Calculated properties

formula; case; functional; remark; result
amorphous SiO2 with 4.1 Si-CH3 per nm²; band of the antisymmetric C-H stretch of CH3 bonded to Si (11 modes per cell), 1.5 nm² cell; r2SCAN+rVV10; "not checked against measurements; one small patch, and a learned potential made the glass"; infrared intensity I_⊥ (per cell, field perpendicular to the surface plane) 9.2 km/mol
Si(111), with one CH3 on each top Si atom; band of the antisymmetric C-H stretch of CH3 bonded to Si (18 modes per cell), 1.2 nm² cell; DFT-PBEsol; "not checked against measurements; rough, from few k-points"; infrared intensity per cell, sum of the two in-plane polarizations 11 km/mol